At the r²SCAN level, the (11-21) surface of TbPdAl (space group P-62m) (ending in Al over Pd) shows a work function φ of 4.00 eV.
At the r²SCAN level, the Hf3InB (110) surface (space group Pm-3m) (terminated by a half layer of Hf over HfInB) shows a work function φ of 2.80 eV.
According to r²SCAN, the YNi2P2 (103) surface (space group I4/mmm) (terminated by Ni over P) has a work function φ of 3.94 eV.
At the r²SCAN level, the B82-Zr2Al (11-20) surface (terminated by Zr2Al over Zr2Al) shows a work function φ of 4.14 eV.
According to r²SCAN, the TaW (010) surface (space group Cmmm) (terminated by TaW over TaW) has a work function φ of 4.87 eV.
At the r²SCAN level, the Ba8RhPtAu2 (010) surface (space group P2/m) (terminated by Ba2Pt over Ba2Au) shows a work function φ of 2.29 eV.
According to r²SCAN, the CsCl-type YbPd (100) surface (terminated by Pd over Yb) has a work function φ of 4.54 eV.
At the r²SCAN level, the Y2Mg (021) surface (space group Cmcm) (terminated by Mg over Y) shows a work function φ of 3.11 eV.
According to r²SCAN, the Ru7B3 (10-10) surface (space group P6_3mc) (terminated by Ru over 2 Ru) has a work function φ of 4.74 eV.
At the r²SCAN level, the Cu3AsSeS3 (001) surface (space group Cm) (terminated by a half layer of Cu over SeS) shows a work function φ of 4.73 eV.
According to r²SCAN, the Ba2ZrTaO6 (110) surface (space group Fm-3m) (terminated by a half layer of O over Ba2ZrTaO2) has a work function φ of 3.56 eV.
At the r²SCAN level, the Ba2LaB18 (001) surface (space group P4/mmm) (terminated by a half layer of Ba over B, 4 B, B and La) shows a work function φ of 2.57 eV.